[PBE0] MgSn2S2Se (I4/mmm), on the lattice of MgPb2S2Se: onset of strong absorption (10 per μm) = 2.207 eV, reflectance at 589 nm = 36.10 %, refractive index at 589 nm = 3.997, extinction coefficient at 589 nm = 0.224, refractive index at 193 nm = 1.460, extinction coefficient at 193 nm = 1.855
[evGW0@r2SCAN] BeO (P42/mnm): onset of strong absorption (10 per μm) = 11.06 eV, reflectance at 589 nm = 5.172 %, refractive index at 589 nm = 1.589, extinction coefficient at 589 nm = 0.000, refractive index at 193 nm = 1.659, extinction coefficient at 193 nm = 0.000 [experimental value: BeO (bromellite (wurtzite type), P63mc): refractive index = 1.719 (at 589 nm)]
[evGW0@r2SCAN] Rb2NaInCl6 (Fm-3m): onset of strong absorption (10 per μm) = 7.462 eV, reflectance at 589 nm = 5.169 %, refractive index at 589 nm = 1.589, extinction coefficient at 589 nm = 0.000, refractive index at 193 nm = 1.766, extinction coefficient at 193 nm = 0.000
[M11] GaSb2O4Br (P4/mmm): onset of strong absorption (10 per μm) = 8.127 eV, reflectance at 589 nm = 10.82 %, refractive index at 589 nm = 1.980, extinction coefficient at 589 nm = 0.000, refractive index at 193 nm = 2.278, extinction coefficient at 193 nm = 0.000
[M06] Sb3O4Br (P4/mmm): onset of strong absorption (10 per μm) = 4.079 eV, reflectance at 589 nm = 18.28 %, refractive index at 589 nm = 2.494, extinction coefficient at 589 nm = 0.000, refractive index at 193 nm = 2.704, extinction coefficient at 193 nm = 1.493
[DD-r2SCANH] Na2OsZnC6N6 (Fm-3m): onset of strong absorption (10 per μm) = 7.101 eV, reflectance at 589 nm = 6.172 %, refractive index at 589 nm = 1.661, extinction coefficient at 589 nm = 0.000, refractive index at 193 nm = 2.130, extinction coefficient at 193 nm = 0.006
[hybrid DFT (HSE06)] KSrSb (P4/nmm), on the lattice of KCaSb: onset of strong absorption (10 per μm) = 2.628 eV, reflectance at 589 nm = 23.58 %, refractive index at 589 nm = 2.887, extinction coefficient at 589 nm = 0.061, refractive index at 193 nm = 1.126, extinction coefficient at 193 nm = 1.395
[DFT (PBEsol)] Ba2HfS4 (I4/mmm): onset of strong absorption (10 per μm) = 2.131 eV, reflectance at 589 nm = 28.43 %, refractive index at 589 nm = 3.212, extinction coefficient at 589 nm = 0.460, refractive index at 193 nm = 2.201, extinction coefficient at 193 nm = 1.579